Computed values

According to r2SCAN meta-GGA, CuBe2GaSe4 (space group #121) has an average volume per atom of 19 Å³ per atom.